Simulation summary

crystal, system, method, remark, activation barrier (from the adsorbed state) [eV], transition-state energy (relative to the separated reactants) [eV]
beta-Si₃N₄ (0001) with 6.0 OH and 6.0 NH groups per nm², "reaction MoO2Br2 → MoO2Br2(HO)* (in which the surface's Si-O bond parts, with what it took from the surface in brackets), cell footprint 1.50 nm²", r²SCAN+rVV10, this method missed its lab check on barriers; the slab has a lower form, 1.60, 0.77